compound & symmetry & system & method & result \\
\hline
ordered Sn0.5Ge0.25Si0.25 & Pmm2 & As at the Sn position (next to 2 Ge and 2 Sn), +0.5% equibiaxial strain parallel to (001), a {001} plane of the underlying tetragonal lattice, As doping level 6.25% & LDA & lattice parameter a 4.213 Å; b-axis lattice constant 4.266 Å; lattice parameter c 5.962 Å; mean distance between the dopant and its 4 nearest neighbours 2.593 Å; change in average atomic volume -0.646 % \\
FeCu & P4/mmm & - & PBEsol & lattice parameter a 2.461 Å; lattice parameter c 3.725 Å; mass density 8.790 g cm⁻³; average nearest-neighbour interatomic distance 2.461 Å; minimum interatomic distance 2.461 Å \\
Cu2GaAlO4 & P-3m1 & Ge substituting for Al, under -1.2% of biaxial strain in the (0001) plane, 1 in 4 & PBEsol & lattice parameter a 2.877 Å; lattice parameter c 11.56 Å; mean distance between the dopant and its 6 nearest neighbours 1.961 Å; change in average atomic volume 1.220 % \\
MgY2Ge2 & P4/mbm & Lu at the Y position, sublattice concentration 1/12 & PBE & lattice parameter a 7.267 Å; lattice parameter c 4.244 Å; mean distance between the dopant and its 15 nearest neighbours 3.363 Å; change in average atomic volume -0.457 % \\